a-InZnO (In:Zn = 5:1), In atom (bonded to 4 O and 1 H; to 4 O without the defect; 2.01 Å from the defect) at interstitial H (charge -1; as H on metal; nearest metals Zn at 1.8 Å, In at 2.0 Å, In at 3.3 Å, In at 3.3 Å and In at 3.4 Å)
functional: r2SCAN
remark: such values missed their lab check, which had only other elements; a learned potential made the glass; usually not the lowest form at this charge
¹¹⁵In quadrupole coupling C_Q (eQV_zz/h): -210 MHz
quadrupole asymmetry parameter η: 0.23

amorphous In-Ga-Zn-O (In:Ga:Zn = 2:1:3), In atom (bonded to 5 O at 2.05 to 2.21 Å), defect-free, quenched sample 7
functional: r2SCAN
remark: such values missed their lab check, which had only other elements; a learned potential made the glass
¹¹⁵In quadrupole coupling C_Q (eQV_zz/h): 103 MHz
quadrupole asymmetry parameter η: 0.33

amorphous In-Ga-Zn oxide (In:Ga:Zn = 1:4:1), In atom (bonded to 5 O; to 6 O without the defect; 2.32 Å from the defect) at an O vacancy (charge 0; the missing O was bonded to 1 In, 2 Ga and 1 Zn; nearest metals Ga at 1.5 Å, Zn at 1.8 Å, In at 2.3 Å, Ga at 2.8 Å and Zn at 3.1 Å)
functional: LAK on r2SCAN geometries
remark: such values missed their lab check, which had only other elements; a learned potential made the glass
¹¹⁵In quadrupole coupling C_Q (eQV_zz/h): -208 MHz

amorphous In-Ga-Zn oxide (In:Ga:Zn = 2:1:2), In atom (with a share of the trapped electrons; neighbours O at 2.09, 2.12, 2.19 and 2.22 Å; nearest metal In at 2.87 Å; 4.29 Å from the defect) at interstitial H (charge -1; as a hydroxyl; nearest metals Zn at 2.5 Å, In at 2.8 Å, In at 3.0 Å, In at 3.1 Å and Zn at 3.2 Å)
functional: r2SCAN
remark: such values missed their lab check, which had only other elements; a learned potential made the glass; metals trap two of the electrons, and in HSE06 such forms are almost never as stable as charge +1
¹¹⁵In quadrupole coupling C_Q (eQV_zz/h): 118 MHz
quadrupole asymmetry parameter η: 0.16

a-InZnO (In:Zn = 1:3), In atom (neighbours O at 2.07, 2.12 and 2.17 Å; H at 1.73 Å; nearest metal Zn at 3.23 Å; 1.73 Å from the defect) at an O vacancy holding one H (charge -1; as H on metal; the missing O was bonded to 3 In and 1 Zn; nearest metals Zn at 1.8 Å, In at 1.9 Å, Zn at 2.0 Å, In at 2.8 Å and In at 3.7 Å)
functional: LAK on r2SCAN geometries
remark: such values missed their lab check, which had only other elements; a learned potential made the glass; it may ionize in a larger cell; metals trap two of the electrons, and in HSE06 such forms are almost never as stable as charge +1; includes a lasting rearrangement of the glass
¹¹⁵In quadrupole coupling C_Q (eQV_zz/h): 462 MHz
quadrupole asymmetry parameter η: 0.82

amorphous In-Ga-Zn oxide (In:Ga:Zn = 2:3:1), In atom (bonded to 5 O; to 6 O without the defect; 2.45 Å from the defect) at an O vacancy holding one H (charge -1; as H on metal; the missing O was bonded to 1 In, 1 Ga and 2 Zn; nearest metals Zn at 1.8 Å, Zn at 1.9 Å, Ga at 2.1 Å, In at 2.4 Å and In at 3.4 Å)
functional: LAK on r2SCAN geometries
remark: such values missed their lab check, which had only other elements; a learned potential made the glass; metals trap two of the electrons, and in HSE06 such forms are almost never as stable as charge +1
¹¹⁵In quadrupole coupling C_Q (eQV_zz/h): -346 MHz

amorphous In-Ga oxide (In:Ga = 2:1), In atom (bonded to 5 O; 3.48 Å from the defect) at interstitial H (charge -1; as H on metal; nearest metals Ga at 1.6 Å, In at 2.1 Å, Ga at 3.0 Å, Ga at 3.1 Å and Ga at 3.4 Å)
functional: r2SCAN
remark: such values missed their lab check, which had only other elements; a learned potential made the glass; usually not the lowest form at this charge; the sign means little, as η is near 1
¹¹⁵In quadrupole coupling C_Q (eQV_zz/h): -199 MHz
quadrupole asymmetry parameter η: 0.99

a-InZnO (In:Zn = 2:1), In atom (bonded to 6 O at 2.15 to 2.22 Å), defect-free, quenched sample 4
functional: HSE06 on r2SCAN geometries
remark: such values missed their lab check, which had only other elements; a learned potential made the glass
¹¹⁵In quadrupole coupling C_Q (eQV_zz/h): -118 MHz

am-In2O3, In atom (bonded to 5 O at 2.03 to 2.18 Å), defect-free, quenched sample 6
functional: r2SCAN
remark: such values missed their lab check, which had only other elements; a learned potential made the glass
¹¹⁵In quadrupole coupling C_Q (eQV_zz/h): 92 MHz
quadrupole asymmetry parameter η: 0.28

amorphous In-Ga-Zn oxide (In:Ga:Zn = 4:1:1), In atom (bonded to 6 O; 3.34 Å from the defect) at interstitial H (charge +1; as a hydroxyl; nearest metals Ga at 2.6 Å, In at 2.6 Å, In at 2.8 Å, In at 3.0 Å and In at 3.3 Å)
functional: r2SCAN
remark: such values missed their lab check, which had only other elements; a learned potential made the glass; the structure isn't a minimum in HSE06; includes a lasting rearrangement of the glass
¹¹⁵In quadrupole coupling C_Q (eQV_zz/h): 103 MHz
quadrupole asymmetry parameter η: 0.82

amorphous In-Ga-Zn-O (In:Ga:Zn = 3:1:1), In atom (bonded to 5 O; 3.32 Å from the defect) at interstitial H (charge +1; as a hydroxyl; nearest metals In at 2.6 Å, Ga at 2.7 Å, In at 2.7 Å, In at 2.9 Å and In at 3.0 Å)
functional: HSE06 on r2SCAN geometries
remark: such values missed their lab check, which had only other elements; a learned potential made the glass
¹¹⁵In quadrupole coupling C_Q (eQV_zz/h): 171 MHz

a-InGaO (In:Ga = 1:1), In atom (bonded to 5 O; 3.96 Å from the defect) at an O vacancy (charge 0; the missing O was bonded to 3 Ga; nearest metals Ga at 1.5 Å, Ga at 1.6 Å, Ga at 2.4 Å, In at 3.4 Å and Ga at 3.4 Å)
functional: r2SCAN
remark: such values missed their lab check, which had only other elements; a learned potential made the glass; the sign means little, as η is near 1
¹¹⁵In quadrupole coupling C_Q (eQV_zz/h): 193 MHz
quadrupole asymmetry parameter η: 0.93

a-InZnO (In:Zn = 1:2), In atom (bonded to 6 O; 3.64 Å from the defect) at interstitial H (charge +1; as a hydroxyl; nearest metals Zn at 2.4 Å, Zn at 2.5 Å, Zn at 2.6 Å, Zn at 2.7 Å and In at 2.7 Å)
functional: LAK on r2SCAN geometries
remark: such values missed their lab check, which had only other elements; a learned potential made the glass
¹¹⁵In quadrupole coupling C_Q (eQV_zz/h): 95 MHz

amorphous In-Ga-Zn oxide (In:Ga:Zn = 5:1:6), In atom (bonded to 5 O at 2.03 to 2.50 Å), defect-free, quenched sample 6
functional: HSE06 on r2SCAN geometries
remark: such values missed their lab check, which had only other elements; a learned potential made the glass
¹¹⁵In quadrupole coupling C_Q (eQV_zz/h): 300 MHz

a-InZnO (In:Zn = 1:1), In atom (with a share of the trapped electrons; neighbours O at 2.09, 2.10 and 2.18 Å; nearest metal In at 2.96 Å; 3.32 Å from the defect) at interstitial H (charge -1; as a hydroxyl; nearest metals Zn at 2.6 Å, Zn at 2.6 Å, In at 2.7 Å, In at 2.7 Å and Zn at 3.0 Å)
functional: HSE06 on r2SCAN geometries
remark: such values missed their lab check, which had only other elements; a learned potential made the glass; it may ionize in a larger cell; metals trap two of the electrons, and in HSE06 such forms are almost never as stable as charge +1; includes a lasting rearrangement of the glass; the sign means little, as η is near 1
¹¹⁵In quadrupole coupling C_Q (eQV_zz/h): 202 MHz
quadrupole asymmetry parameter η: 0.87

amorphous InGaZnO4 (cooled at 3 K/ps), In atom (neighbours O at 2.03, 2.10, 2.10, 2.29 and 2.36 Å; nearest metal Zn at 3.08 Å; 2.25 Å from the defect) at an O vacancy (charge +2; the missing O was bonded to 1 In and 1 Ga; nearest metals In at 2.3 Å, Zn at 2.9 Å, Ga at 3.1 Å, In at 3.2 Å and In at 3.3 Å)
functional: LAK on r2SCAN geometries
remark: such values missed their lab check, which had only other elements; a learned potential made the glass; includes a lasting rearrangement of the glass
¹¹⁵In quadrupole coupling C_Q (eQV_zz/h): -341 MHz
quadrupole asymmetry parameter η: 0.54

a-InGaO (In:Ga = 3:1), In atom (bonded to 5 O; 3.47 Å from the defect) at an O vacancy (charge 0; the missing O was bonded to 4 In; nearest metals In at 1.7 Å, In at 2.3 Å, In at 2.6 Å, In at 2.7 Å and Ga at 2.9 Å)
functional: r2SCAN
remark: such values missed their lab check, which had only other elements; a learned potential made the glass; it may ionize in a larger cell
¹¹⁵In quadrupole coupling C_Q (eQV_zz/h): -157 MHz
quadrupole asymmetry parameter η: 0.14

amorphous In-Ga-Zn-O (In:Ga:Zn = 10:1:1), In atom (neighbours O at 2.08, 2.10, 2.17, 2.18, 2.26 and 2.27 Å; nearest metal Zn at 3.01 Å; 2.6 Å from the defect) at interstitial H (charge +1; as a hydroxyl; nearest metals In at 2.6 Å, In at 2.6 Å, Zn at 2.7 Å, In at 2.8 Å and In at 3.3 Å)
functional: LAK on r2SCAN geometries
remark: such values missed their lab check, which had only other elements; a learned potential made the glass
¹¹⁵In quadrupole coupling C_Q (eQV_zz/h): -204 MHz
quadrupole asymmetry parameter η: 0.42

a-InZnO (In:Zn = 1:5), In atom (with a share of the trapped electrons; neighbours O at 2.17, 2.17, 2.22 and 2.32 Å; nearest metal Zn at 2.74 Å; 2.77 Å from the defect) at interstitial H (charge -1; as a hydroxyl; nearest metals Zn at 2.4 Å, Zn at 2.5 Å, Zn at 2.7 Å, Zn at 2.8 Å and In at 2.8 Å)
functional: r2SCAN
remark: such values missed their lab check, which had only other elements; a learned potential made the glass; it may ionize in a larger cell; metals trap two of the electrons, and in HSE06 such forms are almost never as stable as charge +1; includes a lasting rearrangement of the glass
¹¹⁵In quadrupole coupling C_Q (eQV_zz/h): 139 MHz
quadrupole asymmetry parameter η: 0.81

amorphous In-Ga-Zn oxide (In:Ga:Zn = 1:1:2), In atom (bonded to 5 O; 3.92 Å from the defect) at interstitial H (charge -1; as a hydroxyl; nearest metals Zn at 2.5 Å, Zn at 2.6 Å, Ga at 2.7 Å, In at 2.9 Å and Zn at 3.0 Å)
functional: r2SCAN
remark: such values missed their lab check, which had only other elements; a learned potential made the glass; metals trap two of the electrons, and in HSE06 such forms are almost never as stable as charge +1; includes a lasting rearrangement of the glass; the sign means little, as η is near 1
¹¹⁵In quadrupole coupling C_Q (eQV_zz/h): -291 MHz
quadrupole asymmetry parameter η: 0.95

amorphous In-Ga-Zn-O (In:Ga:Zn = 1:1:4), In atom (bonded to 7 O; to 6 O without the defect; 2.64 Å from the defect) at interstitial H (charge -1; as a hydroxyl; nearest metals Zn at 2.5 Å, In at 2.6 Å, Zn at 2.9 Å, In at 2.9 Å and Zn at 3.4 Å)
functional: LAK on r2SCAN geometries
remark: such values missed their lab check, which had only other elements; a learned potential made the glass; metals trap two of the electrons, and in HSE06 such forms are almost never as stable as charge +1; includes a lasting rearrangement of the glass
¹¹⁵In quadrupole coupling C_Q (eQV_zz/h): 133 MHz

amorphous In-Ga-Zn oxide (In:Ga:Zn = 4:2:3), In atom (bonded to 5 O; 2.91 Å from the defect) at interstitial H (charge +1; as a hydroxyl; nearest metals In at 2.6 Å, In at 2.7 Å, In at 2.8 Å, In at 2.9 Å and Ga at 3.1 Å)
functional: r2SCAN
remark: such values missed their lab check, which had only other elements; a learned potential made the glass
¹¹⁵In quadrupole coupling C_Q (eQV_zz/h): -127 MHz
quadrupole asymmetry parameter η: 0.62

amorphous In-Ga-Zn oxide (In:Ga:Zn = 2:1:1), In atom (bonded to 5 O; 2.69 Å from the defect) at interstitial H (charge -1; as H on metal; nearest metals In at 1.8 Å, In at 2.7 Å, Zn at 2.8 Å, Zn at 2.9 Å and Zn at 3.5 Å)
functional: r2SCAN
remark: such values missed their lab check, which had only other elements; a learned potential made the glass; usually not the lowest form at this charge
¹¹⁵In quadrupole coupling C_Q (eQV_zz/h): -316 MHz
quadrupole asymmetry parameter η: 0.29

amorphous In-Ga-Zn-O (In:Ga:Zn = 5:1:3), In atom (bonded to 6 O; 3.77 Å from the defect) at an O vacancy (charge +2; the missing O was bonded to 2 In and 1 Ga; nearest metals In at 1.4 Å, In at 2.5 Å, Zn at 2.9 Å, Ga at 3.0 Å and Zn at 3.3 Å)
functional: r2SCAN
remark: such values missed their lab check, which had only other elements; a learned potential made the glass; includes a lasting rearrangement of the glass
¹¹⁵In quadrupole coupling C_Q (eQV_zz/h): -335 MHz
quadrupole asymmetry parameter η: 0.64

a-InGaO (In:Ga = 1:2), In atom (bonded to 6 O; 2.87 Å from the defect) at interstitial H (charge -1; as a hydroxyl; nearest metals Ga at 2.4 Å, Ga at 2.5 Å, Ga at 2.6 Å, Ga at 2.6 Å and In at 2.8 Å)
functional: r2SCAN
remark: such values missed their lab check, which had only other elements; a learned potential made the glass; metals trap two of the electrons, and in HSE06 such forms are almost never as stable as charge +1; includes a lasting rearrangement of the glass; the sign means little, as η is near 1
¹¹⁵In quadrupole coupling C_Q (eQV_zz/h): -120 MHz
quadrupole asymmetry parameter η: 0.95

amorphous In-Ga-Zn-O (In:Ga:Zn = 3:2:1), In atom (bonded to 5 O; 3.80 Å from the defect) at an O vacancy holding one H (charge +1; as H on metal; the missing O was bonded to 1 In, 1 Ga and 2 Zn; nearest metals Ga at 1.9 Å, Zn at 2.3 Å, In at 2.5 Å, Zn at 2.6 Å and Ga at 3.2 Å)
functional: r2SCAN
remark: such values missed their lab check, which had only other elements; a learned potential made the glass; includes a lasting rearrangement of the glass
¹¹⁵In quadrupole coupling C_Q (eQV_zz/h): 170 MHz
quadrupole asymmetry parameter η: 0.77